RbCuCl2F (#140) was studied in r²SCAN, where its volume equals 21.7 Å³/atom.